Simulation summary

crystal	space group	method	enthalpy of formation [eV atom⁻¹]
Zr3InN	Cmcm	r²SCAN	-1.06